DFT results

bare β-Si3N4(0001), C atom (in C5MoO5; bonded to O and Mo; one of 3 alike) of reacted Mo(CO)6 (split into C5MoO5 (on N and Si) and CO (on N and Si)), coverage 0.67 per nm² by r2SCAN+rVV10 (remark: the surface is metastable, as it has a lower form; other products may be lower) → bond length C-O 1.14 Å, bond length C-Mo 1.97 Å, height above the adsorbate-free surface's top heavy atom 2.1 Å
bare Rh(111) slab, C atom (bonded to O and Co, and to Rh of the surface; one of 4 alike) of intact adsorbed dicobalt hexacarbonyl tert-butylacetylene, coverage 1.01 × 10¹⁴ cm⁻² by r2SCAN+rVV10 (remark: partly dissociated, with a bond stretched by over 18%; at best metastable, as a reacted form is lower) → bond length C-O 1.18 Å, bond length C-Co 1.83 Å, bond length C-Rh (to the surface) 2.01 Å, height above the adsorbate-free surface's top heavy atom 2.1 Å
bare AlN(10-10), C atom (in C5H2F5O2; bonded to O and 2 C, and to N of the surface) of reacted hexafluoroacetylacetone (enol) (split into C5H2F5O2 (on Al and N) and F (on Al)), coverage 1.08 per nm² by r2SCAN+rVV10 (remark: other products may be lower) → bond length C-O 1.42 Å, shortest bond length C-C 1.53 Å, longest bond length C-C 1.66 Å, bond length C-N (to the surface) 1.46 Å, height above the adsorbate-free surface's top heavy atom 1.3 Å
bare Ta(110) slab, C atom (bonded to O and Mo; one of 2 alike) of intact adsorbed Mo(CO)6, coverage 0.81 × 10¹⁴ cm⁻² by r2SCAN+rVV10 → bond length C-O 1.15 Å, bond length C-Mo 2.00 Å, height above the adsorbate-free surface's top heavy atom 3.6 Å
TiN(111), with a full layer of NH in the places of the next N, C atom (bonded to O, and to N of the surface) of intact adsorbed CO, coverage 1.08 per nm² by r2SCAN+rVV10 (remark: an idealized termination; a bond of the surface opens) → bond length C-O 1.17 Å, bond length C-N (to the surface) 1.21 Å, height above the adsorbate-free surface's top heavy atom 1.3 Å
bare Pt(111) slab, C atom (in CO; bonded to O, and to Pt of the surface) of reacted Mo(CO)6 (split into C5MoO5 (on Pt) and CO (on Pt)), coverage 0.94 × 10¹⁴ cm⁻² by r2SCAN+rVV10 (remark: other products may be lower) → bond length C-O 1.14 Å, bond length C-Pt (to the surface) 1.84 Å, height above the adsorbate-free surface's top heavy atom 2.0 Å
bare Ir(111), C atom (in C5O5W; bonded to O and W, and to Ir of the surface; one of 2 alike) of the adsorbed product of the step W(CO)6 → W(CO)5* + CO*, coverage 0.98 per nm² by r2SCAN+rVV10 (remark: the product may have lower forms) → bond length C-O 1.17 Å, bond length C-W 2.19 Å, bond length C-Ir (to the surface) 2.02 Å, height above the adsorbate-free surface's top heavy atom 2.2 Å
HfZrO4 (Pc), C–Sc defect pair (C_O–Sc_Hf), C1-symmetry defect of charge -1 at a 3-fold coordinated oxygen site, polar orthorhombic structure with alternating (001) layers of hafnium and zirconium by DFT (r2SCAN) → bond length C-O (at the defect) 1.523 Å, net spin moment 0 μB